crystal, space group, functional, mean atomic volume [A^3/atom]
Ba2 Bi1 Co1 O6, I4/mmm, r²SCAN+U, 14.1